| crystal | space group | system | functional | result |
|---|---|---|---|---|
| PtCuTe4 | P2/m | neutral tellurium vacancy (V_Te) (next to 1 Cu and 2 Pt), 48 atoms/cell | PBEsol | density of states within about 0.4 eV of the Fermi level 0.517 states/eV per atom |
| Zr5Ru6Al | Immm | neutral Zr vacancy (site 3 of 3), 24-atom cell | r2SCAN | density of states within about 0.4 eV of the Fermi level 0.544 states/eV per atom |
| WCrCo2 | P4/mmm | - | PBEsol | density of states within about 0.4 eV of the Fermi level 0.932 states/eV per atom |
| Nb2WTiSi4 | Pmm2 | substitutional molybdenum impurity at the tungsten site (Mo_W), on 1 of 4 sublattice sites | r2SCAN | density of states within about 0.4 eV of the Fermi level 0.484 states/eV per atom |
| Cu2GeTe3 | P1 | - | PBEsol | density of states within about 0.4 eV of the Fermi level 0.297 states/eV per atom |
| TiCoP | Pnma | - | LDA | density of states within about 0.4 eV of the Fermi level 0.489 states/eV per atom |
| ZrTaIr2Si2 | P2_1/m | substitutional scandium impurity at the tantalum site (Sc_Ta), on 1 of 4 sublattice sites | HSE06 | density of states within about 0.4 eV of the Fermi level 0.351 states/eV per atom |
| NiAlS2 | I-42d | substitutional platinum impurity at the nickel site (Pt_Ni), doped with 25% platinum | optB86b-vdW | density of states within about 0.4 eV of the Fermi level 0.500 states/eV per atom; spin polarisation near the Fermi level -44.14 %; net spin moment of the cell 3.391 μB; largest spin moment on one atom 0.796 μB |
| Mo2V2S7Se | P3m1 | - | rVV10 | density of states within about 0.4 eV of the Fermi level 0.250 states/eV per atom; spin polarisation near the Fermi level -34.89 %; largest spin moment on one atom 0.785 μB |
| V7Ir | I4/mmm | - | r2SCAN | density of states within about 0.4 eV of the Fermi level 0.961 states/eV per atom |
| Pd3In | Pm-3m | Cr substituting for In, 1 in 8 | r2SCAN | density of states within about 0.4 eV of the Fermi level 0.748 states/eV per atom; spin polarisation near the Fermi level 10.66 %; largest spin moment on one atom 3.446 μB |
| Ti3Pd | Pm-3n | - | rev-vdW-DF2 | density of states within about 0.4 eV of the Fermi level 1.336 states/eV per atom |
| Hf4AlC2Sb | P-6m2 | substitutional bismuth impurity at the antimony site (Bi_Sb), on 1 of 4 sublattice sites | PBEsol | density of states within about 0.4 eV of the Fermi level 0.367 states/eV per atom |
| Hf2Zr2Co2In5 | P2/m | neutral zirconium-on-cobalt antisite (Zr_Co), 33 atoms/cell | r2SCAN+rVV10 | density of states within about 0.4 eV of the Fermi level 0.567 states/eV per atom |
| CrNi7 | P-6m2 | substitutional gold impurity at the nickel site (Au_Ni) (site 3 of 3), on 1 of 21 sublattice sites | PBEsol | density of states within about 0.4 eV of the Fermi level 1.758 states/eV per atom; spin polarisation near the Fermi level 4.49 %; net spin moment of the cell 7.35 μB; largest spin moment on one atom 1.437 μB |
| MoSi2C3 | P6_3mc | neutral silicon-on-molybdenum antisite (Si_Mo), 48 atoms/cell | optB88-vdW | density of states within about 0.4 eV of the Fermi level 0.307 states/eV per atom |
| Y2FePt3Si4 | C222 | substitutional lutetium impurity at the yttrium site (Lu_Y), on 1 of 6 sublattice sites | optB88-vdW | density of states within about 0.4 eV of the Fermi level 0.432 states/eV per atom |
| YFePd6 | P4/mmm | substitutional lanthanum impurity at the yttrium site (La_Y), on 1 of 4 sublattice sites | optB88-vdW | density of states within about 0.4 eV of the Fermi level 0.721 states/eV per atom; spin polarisation near the Fermi level -19.34 %; net spin moment of the cell 16.5 μB; largest spin moment on one atom 3.291 μB |
| Pd2Au5Zn | Pbam | Li substituting for Au (site 2 of 3), 5% Li | HISS | density of states within about 0.4 eV of the Fermi level 0.202 states/eV per atom |
| Au5Sn | R32 | Ni substituting for Sn, 1 in 4 | optB86b-vdW | density of states within about 0.4 eV of the Fermi level 0.419 states/eV per atom |
| Ca2Ir4InGe3 | C222 | substitutional cobalt impurity at the iridium site (Co_Ir) (site 1 of 3), on 1 of 12 sublattice sites | HSE06 | density of states within about 0.4 eV of the Fermi level 0.318 states/eV per atom |
| AlB2-type TiB2 | - | substitutional platinum impurity at the titanium site (Pt_Ti), on 1 of 8 sublattice sites | OFR2 | density of states within about 0.4 eV of the Fermi level 0.198 states/eV per atom |
| Ca2Pd3Sb4 | I4/mmm | neutral antimony-on-palladium antisite (Sb_Pd) (site 3 of 3), 36 atoms/cell | r2SCAN | density of states within about 0.4 eV of the Fermi level 0.376 states/eV per atom |
| V2MoCr | Fm-3m | neutral vanadium-on-chromium antisite, 32 atoms/cell | HSE12s | density of states within about 0.4 eV of the Fermi level 0.872 states/eV per atom |
| Ti3Cu3O | Fd-3m | - | LDA | density of states within about 0.4 eV of the Fermi level 0.919 states/eV per atom |
| Hf4AlP | P4/mcc | substitutional yttrium impurity at the hafnium site (Y_Hf), on 1 of 16 sublattice sites | r2SCAN | density of states within about 0.4 eV of the Fermi level 0.628 states/eV per atom |
| FeNbF6 | Fm-3m | neutral fluorine vacancy (V_F), 32 atoms/cell | r2SCAN+rVV10 | density of states within about 0.4 eV of the Fermi level 0.262 states/eV per atom; spin polarisation near the Fermi level -99.94 %; net spin moment of the cell 11 μB; largest spin moment on one atom 3.684 μB |
| Sr2In | P31m | - | HSE06 | density of states within about 0.4 eV of the Fermi level 0.691 states/eV per atom |
| Hf3Zr3TiN7 | I4mm | substitutional phosphorus impurity at the nitrogen site (P_N) (site 5 of 7), doped with 7.14% phosphorus | HISS | density of states within about 0.4 eV of the Fermi level 0.288 states/eV per atom |
| Mg3La3Au2In | P31m | substitutional aluminum impurity at the magnesium site (Al_Mg), on 1 of 9 sublattice sites | PBEsol | density of states within about 0.4 eV of the Fermi level 0.717 states/eV per atom |
| orthorhombic TaIrSi | Pnma | Bi at the Ir position, 1-in-8 replacement | r2SCAN | density of states within about 0.4 eV of the Fermi level 0.397 states/eV per atom |
| NbPt2 | Immm | substitutional sodium impurity at the niobium site (Na_Nb), on 1 of 9 sublattice sites | r2SCAN+SOC | density of states within about 0.4 eV of the Fermi level 0.581 states/eV per atom |